ordered Mo₀.₂₅W₀.₇₅Te₂ in Pm, No. 6, Br atom occupying a Te lattice site (site 7 of 8), Br doping level: 6.25%; rev-vdW-DF2; electronic density of states near the Fermi level (within about 0.4 eV) 0.287 states/eV per atom
ZnO in F4̄3m, No. 216; GGA-PBE; lattice parameter a 4.629 Å; D_calc 5.450 g/cm^3; mean nearest-neighbor separation 2.004 Å; shortest interatomic distance 2.004 Å [experiment: a = 4.47 Å (zinc-blende); ZnO (zincite, P63mc): density 5.68 g/cm³ (from specific gravity)]